Computed values

[HSE06+D3(BJ)] NpSe3 [P21/m], sheet, 1 layer (remark: doubtful): CBM depth below vacuum = 4.94 eV